Simulation summary

scission of surface-bound Al(CH3)Cl2 into surface-bound AlCl2 and CH3 on W(110) by RPBE//rev-vdW-DF2 (remark: no saddle, as the path falls straight to the products) -> E_a along the proposed path (from the adsorbed reactant) 0.43 eV, top of the proposed energy profile, with the gas-phase reactant as the zero of energy -0.91 eV
gas-phase dissociation MgCl(SMe)⁻ → MgCl⁻ + SMe by ωB97M-V//ωB97X-D3(BJ) (remark: not checked against measurements) -> energy of dissociation at 0 K 2.47 eV
single Bi atom on freestanding graphene with a divacancy reconstructed into three pentagons and three heptagons by RPBE on r2SCAN+rVV10 geometries (remark: the same calculation in r2SCAN+rVV10 missed its lab check) -> maximum binding energy over all sites, relative to the free atom (positive = bound) 0.21 eV, ΔE_TS for atom permeation, referenced to the gas-phase atom 8.28 eV, energy at the most stable site relative to an adatom on the pristine sheet -0.33 eV, energy relative to an adatom on the pristine sheet at the transition state for passing through 8.17 eV
CH3C(CH2)NCCH2 adsorbed on the (111) facet of CoSi2 with Si as the terminating layer by rev-vdW-DF2 -> nearest surface Si distance from adsorbate C 1.98 Å, nearest surface Co distance from adsorbate C 1.90 Å, nearest surface Si distance from adsorbate N 1.84 Å, longest intra-adsorbate C-C bond length 1.50 Å, longest C-N bond length in the adsorbate 1.42 Å